DFT results

K₂InH₅ [P4/mmm]
functional: PBEsol+D3(BJ)
energy of formation: -0.1 eV per atom

Hg₇S₂Se₂Te₃ [R3m]
functional: DFT-r2SCAN
energy of formation: -0.2 eV per atom

FePtNi₁₀ [C2/m], -0.8% uniaxial strain along [010]
functional: DFT-r2SCAN
longest distance from Pt to its first shell of neighbours: 2.545 Å
mean transverse strain: 0.304 %

SrPdP [P-6m2]
functional: MACE-MPA-0 (machine-learned potential)
energy of formation: -1.0 eV per atom